## Mn2W3Sn in Cmmm, no. 65
DFT-PBEsol results
density of electronic states g(E) within roughly 0.2 eV on either side of the Fermi level: 0.620 states/eV per atom
spin polarization ratio near the Fermi energy: 52.40 %
maximum atom-resolved spin moment: 1.127 Bohr magnetons

## beta-ditantalum nitride, -2.4% [1-100] uniaxial strain
DFT-PBEsol results
density of electronic states g(E) within roughly 0.2 eV on either side of the Fermi level: 0.353 states/eV per atom
longitudinal stress in uniaxial tension (+) or compression (−): -8.630 GPa

## URhIn in P-62m, no. 189
DFT-r2SCAN results
density of electronic states g(E) within roughly 0.2 eV on either side of the Fermi level: 1.138 states/eV per atom
spin polarization ratio near the Fermi energy: 39.87 %
maximum atom-resolved spin moment: 2.265 Bohr magnetons

## Mn2Pd3Au3 in Pmmm, no. 47
HISS results
density of electronic states g(E) within roughly 0.2 eV on either side of the Fermi level: 0.193 states/eV per atom
spin polarization ratio near the Fermi energy: 36.39 %
maximum atom-resolved spin moment: 4.609 Bohr magnetons

## Zr2V2C3N in R-3m, no. 166
DFT-HSE06 results
density of electronic states g(E) within roughly 0.2 eV on either side of the Fermi level: 0.196 states/eV per atom
VRH shear modulus G: 192.4 GPa
isotropic Young's modulus in the Voigt–Reuss–Hill (VRH) scheme: 470.4 GPa
c11: 526.2 GPa
c12: 154.7 GPa
c13: 164.6 GPa

## ScNi6Bi in P4/mmm
DFT-r2SCAN results
density of electronic states g(E) within roughly 0.2 eV on either side of the Fermi level: 0.555 states/eV per atom

## Hf6CoSe2 in P-62m, no. 189
DFT-HSE06 results
density of electronic states g(E) within roughly 0.2 eV on either side of the Fermi level: 0.401 states/eV per atom

## HfTa2C in Cmmm, no. 65, +3% [100] uniaxial strain
rSCAN results
density of electronic states g(E) within roughly 0.2 eV on either side of the Fermi level: 0.490 states/eV per atom
mean carrier speed at the Fermi energy: 4.572 10⁵ m/s